Simulation summary

Q: What does r2SCAN+rVV10 give for rock-salt caesium fluoride?
A: The harmonic average of the effective mass of holes over crystal directions is 1.853 m0.

Task: estimate the PET-OMAD-S (machine-learned potential) result for monoclinic Hf5C3Al2 (#12) (at p = 3 GPa).
Answer: volume per atom 15 Å^3/atom